When Sc2Pd6Al (#166) is calculated with r2SCAN, the ρλ product along the least favorable axis is 23.3 ×10⁻¹⁶ Ω m².

We ran r2SCAN+rVV10 on La6Ge2TeSe3 (C2/m) and found that its ρλ product along the least favorable axis is 32.0 ×10⁻¹⁶ Ω m².

When Mn2MoGa (P4/mmm) is calculated with r2SCAN, the ρλ product along the least favorable axis is 14.7 ×10⁻¹⁶ Ω m² and the transport spin polarisation is 19 %.

We ran r2SCAN on SrNiPd2In4 (#166) and found that its ρλ product along the least favorable axis is 42.0 ×10⁻¹⁶ Ω m².

When Mg2Ni3P (P63/mmc) is calculated with r2SCAN, the ρλ product along the least favorable axis is 23.8 ×10⁻¹⁶ Ω m².

We ran r2SCAN on Cu2Au6Ge (C2/m) and found that its ρλ product along the least favorable axis is 12.9 ×10⁻¹⁶ Ω m².

When SrAg2In6 (#123) is calculated with r2SCAN, the ρλ product along the least favorable axis is 32.7 ×10⁻¹⁶ Ω m².

When TiRh2Au (P4/mmm) is calculated with r2SCAN, the ρλ product along the least favorable axis is 16.2 ×10⁻¹⁶ Ω m² and the transport spin polarisation is -33 %.

We ran r2SCAN on Sr2Pt3Zn4 (#64) and found that its ρλ product along the least favorable axis is 31.6 ×10⁻¹⁶ Ω m².

We ran r2SCAN on SrPtZn2Ga (#44) and found that its ρλ product along the least favorable axis is 20.2 ×10⁻¹⁶ Ω m².

When Ti4SiB (#124) is calculated with r2SCAN, the ρλ product along the least favorable axis is 16.3 ×10⁻¹⁶ Ω m².

We ran r2SCAN on Sr2Rh4ZnGe3 (P-4m2) and found that its ρλ product along the least favorable axis is 28.6 ×10⁻¹⁶ Ω m².

When La3Pt4Cu2 (C2/m) is calculated with r2SCAN, the ρλ product along the least favorable axis is 42.7 ×10⁻¹⁶ Ω m².

When BaPtBi2 (#65) is calculated with r2SCAN+rVV10, the ρλ product along the least favorable axis is 75.0 ×10⁻¹⁶ Ω m².

When Mg2MoRh3 (P4/mmm) is calculated with r2SCAN, the ρλ product along the least favorable axis is 9.55 ×10⁻¹⁶ Ω m².

When La2Ga3Ge (Pmm2) is calculated with r2SCAN, the ρλ product along the least favorable axis is 28.2 ×10⁻¹⁶ Ω m².

When FeCo2Ga4 (#139) is calculated with r2SCAN, the ρλ product along the least favorable axis is 29.8 ×10⁻¹⁶ Ω m² and the transport spin polarisation is -42 %.

When Y3Mg3RhGa2 (P-62m) is calculated with r2SCAN, the ρλ product along the least favorable axis is 21.1 ×10⁻¹⁶ Ω m².

When FeRuIr (Imm2) is calculated with r2SCAN, the ρλ product along the least favorable axis is 15.0 ×10⁻¹⁶ Ω m².

We ran r2SCAN on LaAuGa3 (#107) and found that its ρλ product along the least favorable axis is 23.9 ×10⁻¹⁶ Ω m².

We ran r2SCAN on LaRhPtGa2 (P4/nmm) and found that its ρλ product along the least favorable axis is 32.0 ×10⁻¹⁶ Ω m².

We ran r2SCAN on Ca3Ni6GaB2 (#166) and found that its ρλ product along the least favorable axis is 21.8 ×10⁻¹⁶ Ω m².

We ran r2SCAN on Ba4AgO (#63) and found that its ρλ product along the least favorable axis is 57.4 ×10⁻¹⁶ Ω m² and its transport spin polarisation is -13 %.

When Zr2FeCo3 (#194) is calculated with r2SCAN, the ρλ product along the least favorable axis is 29.8 ×10⁻¹⁶ Ω m².